PBEsol gives a (10-10)-oriented surface of HgCdS2 (space group P63mc) (10.8-Å-thick slab) a valence band maximum below the vacuum level of 5.62 eV.
EAM (force field) gives Fe2CoPd (space group Pmma) (remark: doubtful: it relaxed to a cell whose proportions differ from the given one's by over 8%) an atomic volume of 12.2 Å³ per atom.
LDA predicts that Va_Ge[0] in quartz-type GeO2 (27-site supercell) has a total spin magnetic moment of the cell of 4 Bohr magnetons.
EAM (force field) predicts that the (100) surface of NiCu6 (space group C2/m) (8.4 Å film) has a surface formation energy of 2.22 J/m2.
r2SCAN+D3(BJ)-ATM predicts that Cs3K9In2As6 (space group Pm) (remark: doubtful: it includes the strain energy of another functional's geometry) has an energy of mixing ΔE_mix (reference states: Cs6InAs3 and K6InAs3, both in space group P21/m) of 14.14 meV/atom.
r2SCAN+rVV10 gives a (11-20)-oriented surface of NiCu2Al4 (space group R3m) (6.9-Å-thick slab) a DOS within ~0.2 eV of E_F of 0.488 states/eV per atom.
HSE06@PBE gives a free-standing 2D crystal of GaTeCl (space group Pnnm) (number of layers: 2) a valence band maximum below the vacuum level of 6.98 eV.
PBEsol gives a (11-20)-oriented surface of GeSi3 (space group R3m) (H-terminated 7.8 Å slab) an excess energy per unit surface area vs. the bulk and free H2 molecules of 0.217 J/m2.
PBEsol predicts that a (100)-oriented surface of WMo5 (space group P2/m) (10.8-Å-thick slab) has a mean nearest-neighbour distance of 2.574 angstrom, an extent of the slab's atomic coordinates along the surface normal of 9.439 angstrom and a minimum interatomic distance of 2.443 angstrom.
PBEsol gives Nb substituting for Mo in TiMoSi4 (space group F222) (1 in 6) a DOS within ~0.4 eV of E_F of 0.357 states/eV per atom.
MACE-MPA-0 (machine-learned potential) gives Zr4MnAl7 (space group Amm2) a speed of sound (shear waves, polycrystal) of 3.821 km s⁻¹ and a Debye temperature derived from elastic moduli of 486.9 K.
LDA predicts that Pt2GeSi (space group P21/m) has a DOS within ~0.2 eV of E_F of 0.249 states/eV per atom.